Computed values

CoSi2(001)/Pca2_1-Hf0.5Zr0.5O2(001)/CoSi2(001) junction in short circuit with Co termination of both electrodes, 8 cation planes thick, ordered alloy, fluorite-type CoSi2 strained to fit the film, abrupt single-domain model, polarization counted from cubic fluorite, polarized from bottom to top, with one O moved from the film's outermost layer into the electrode at the top interface, one per 53 Å², neutral cell / r²SCAN+rVV10 (remark: not checked against measurements; the electrode is strained by up to 5.1%) / distance from the emptied site to the nearest Zr (after relaxation): 2.12 Å / distance from the emptied site to the nearest O (after relaxation): 2.40 Å / distance from the emptied site to the nearest Hf (after relaxation): 1.94 Å / distance from the emptied site to the nearest Co (after relaxation): 1.61 Å / distance from the moved O to the nearest Si (after relaxation): 1.69 Å / distance from the moved O to the nearest Co (after relaxation): 1.85 Å